GGA-PBEsol run on tetragonal CaB₂C₂ (P4/mbm) finished: G-modulus = 94 GPa, elastic modulus = 230 GPa
r²SCAN+U run on tetragonal NaCa₂Mn₂V₃O₁₂ (I4₁/acd) finished: maximum local magnetic moment = 4.15 μ_B, saturation magnetisation μ_0M_s = 0.00 T, energy of the lowest non-ferromagnetic order relative to the ferromagnetic state = -2 meV per magnetic atom